formula & space group & system & method & result & lab value \\
\hline
cubic Co$_{4}$HfV & F$\bar{4}$3m & - & PBEsol+DMFT & largest local d moment surviving at long times in the paramagnet 0.766 Bohr magnetons; largest instantaneous d-shell magnetic moment 2.101 Bohr magnetons & - \\
hexagonal PdSbSr & P$\bar{6}$m2 & (11$\bar{2}$0) face, 11.3-Å-thick slab & r2SCAN+D3(BJ)-ATM+SOC & workfunction 3.88 eV & - \\
triclinic Cu$_{3}$Na$_{3}$P$_{2}$S$_{6}$Se$_{2}$ & P1 & - & PBEsol & alloy formation enthalpy from the P1 parent compounds Na$_{3}$Cu$_{3}$P$_{2}$S$_{8}$ and Na$_{3}$Cu$_{3}$P$_{2}$Se$_{8}$ 1.392 meV atom⁻¹ & - \\
rhombohedral copper indium sulfide & R3m & (11$\bar{2}$0) face, 9.7-Å-thick slab & TASK & ionization potential (IP) 4.47 eV & CuInS2 (I-42d): ionisation energy 5.05 eV \\